First-principles data

According to LAK on r2SCAN geometries, an O atom (bonded to 1 Ga and 3 Zn; 3.38 Å from the defect) at an O vacancy (charge 0; the missing O was bonded to 1 In, 1 Ga and 2 Zn; nearest metals Ga at 1.4 Å, Zn at 1.4 Å, In at 2.5 Å, Zn at 2.7 Å and Zn at 3.4 Å) in amorphous In-Ga-Zn-O (In:Ga:Zn = 1:3:2) (remark: such values missed their lab check; a learned potential made the glass) has a ¹⁷O C_Q of 3.01 MHz.
At the r2SCAN with semicore states level, an O atom (bonded to 2 In and 1 Ga at 1.85 to 2.35 Å) in amorphous InGaZnO4 of low density (5.53 g/cm³) (defect-free, quenched sample 5) (remark: such values missed their lab check; a learned potential made the glass) shows a ¹⁷O C_Q of 6.02 MHz.
At the LAK on r2SCAN geometries level, an O atom (bonded to 2 In, 1 Ga and 1 Zn; 3.00 Å from the defect) at interstitial H (charge -1; as H on metal; nearest metals Zn at 1.8 Å, In at 2.0 Å, In at 2.1 Å, Zn at 3.2 Å and In at 3.3 Å) in amorphous In-Ga-Zn oxide (In:Ga:Zn = 10:1:1) (remark: such values missed their lab check; a learned potential made the glass; usually not the lowest form at this charge; the sign means little, as η is near 1) shows a ¹⁷O C_Q of -2.47 MHz.
According to LAK on r2SCAN geometries, an O atom (bonded to 1 In and 2 Ga; 3.30 Å from the defect) at an O vacancy holding two H (charge +2; as one H on metal and a hydroxyl; the missing O was bonded to 4 In; nearest metals In at 2.1 Å, In at 2.2 Å, In at 2.3 Å, In at 2.6 Å and In at 3.6 Å) in amorphous In-Ga-O with In:Ga = 2:1 (remark: such values missed their lab check; a learned potential made the glass) has a ¹⁷O C_Q of 4.59 MHz.
According to LAK on r2SCAN geometries, an O atom (neighbours Zn at 1.90 Å (which has 4 O), Zn at 2.01 Å (4 O), In at 2.17 Å (5 O), In at 2.25 Å (5 O); 2.56 Å from the defect) at an O vacancy holding two H (charge 0; as two H on metals; the missing O was bonded to 1 In, 1 Ga and 2 Zn; nearest metals In at 1.9 Å, Ga at 2.0 Å, Zn at 2.1 Å, Zn at 2.2 Å and Zn at 3.6 Å) in amorphous In-Ga-Zn-O (In:Ga:Zn = 2:1:1) (remark: such values missed their lab check; a learned potential made the glass) has a ¹⁷O C_Q of 3.36 MHz and a ηQ of 0.24.
According to r2SCAN, an O atom (bonded to 2 In and 2 Zn; 3.42 Å from the defect) at an O vacancy holding one H (charge +1; as H on metal; the missing O was bonded to 2 In and 2 Zn; nearest metals In at 1.9 Å, Zn at 1.9 Å, In at 2.4 Å, Zn at 2.4 Å and Zn at 3.7 Å) in amorphous In-Ga-Zn-O (In:Ga:Zn = 2:1:3) (remark: such values missed their lab check; a learned potential made the glass) has a ¹⁷O C_Q of -1.29 MHz and a ηQ of 0.67.
At the LAK on r2SCAN geometries level, an O atom (bonded to 2 In and 2 Zn; 3.04 Å from the defect) at an O vacancy holding one H (charge +1; as H on metal; the missing O was bonded to 3 In and 1 Zn; nearest metals In at 2.1 Å, In at 2.3 Å, Zn at 2.4 Å, In at 2.7 Å and Zn at 3.1 Å) in amorphous In-Ga-Zn-O (In:Ga:Zn = 4:2:3) (remark: such values missed their lab check; a learned potential made the glass) shows a ¹⁷O C_Q of 2.29 MHz.
According to r2SCAN, an O atom (bonded to 1 In and 3 Zn; 2.85 Å from the defect) at interstitial H (charge -1; as H on metal; nearest metals Zn at 1.6 Å, Zn at 1.8 Å, In at 2.9 Å, Zn at 3.0 Å and In at 3.3 Å) in amorphous In-Ga-Zn oxide (In:Ga:Zn = 1:1:4) (remark: such values missed their lab check; a learned potential made the glass; usually not the lowest form at this charge) has a ¹⁷O C_Q of -1.73 MHz and a ηQ of 0.85.
According to r2SCAN, an O atom (bonded to 2 In and 1 Zn; to 2 In, 1 Ga and 1 Zn without the defect; 1.75 Å from the defect) at an O vacancy (charge 0; the missing O was bonded to 3 In and 1 Zn; nearest metals In at 1.7 Å, In at 1.9 Å, Zn at 2.2 Å, In at 2.7 Å and In at 3.5 Å) in amorphous In-Ga-Zn-O (In:Ga:Zn = 5:1:3) (remark: such values missed their lab check; a learned potential made the glass) has a ¹⁷O C_Q of 3.06 MHz and a ηQ of 0.30.
According to LAK on r2SCAN geometries, an O atom (neighbours Zn at 1.88 Å (which has 4 O), Zn at 1.99 Å (4 O), Zn at 2.03 Å (4 O), Zn at 2.09 Å (4 O); 3.8 Å from the defect) at an O vacancy (charge 0; the missing O was bonded to 2 Ga and 2 Zn; nearest metals Ga at 1.4 Å, Ga at 1.6 Å, Zn at 2.1 Å, Zn at 2.5 Å and Zn at 3.3 Å) in amorphous In-Ga-Zn-O (In:Ga:Zn = 1:3:6) (remark: such values missed their lab check; a learned potential made the glass) has a ¹⁷O C_Q of 2.02 MHz and a ηQ of 0.64.
At the r2SCAN level, an O atom (bonded to 2 In and 2 Zn; 3.87 Å from the defect) at an O vacancy (charge 0; the missing O was bonded to 2 In and 2 Zn; nearest metals Zn at 1.7 Å, In at 2.0 Å, In at 2.1 Å, Zn at 2.4 Å and In at 3.2 Å) in amorphous In-Ga-Zn oxide (In:Ga:Zn = 1:1:2) (remark: such values missed their lab check; a learned potential made the glass; the sign means little, as η is near 1) shows a ¹⁷O C_Q of -2.82 MHz and a ηQ of 0.97.
At the r2SCAN level, an O atom (bonded to 2 In, 1 Ga and 1 Zn; 3.85 Å from the defect) at interstitial H (charge -1; as a hydroxyl; nearest metals Ga at 2.4 Å, In at 2.5 Å, Ga at 2.8 Å, Ga at 2.9 Å and In at 3.0 Å) in amorphous In-Ga-Zn-O (In:Ga:Zn = 1:2:1) (remark: such values missed their lab check; a learned potential made the glass; it may ionize in a larger cell; metals trap two of the electrons, and in HSE06 such forms are almost never as stable as charge +1; includes a lasting rearrangement of the glass) shows a ¹⁷O C_Q of -1.94 MHz and a ηQ of 0.58.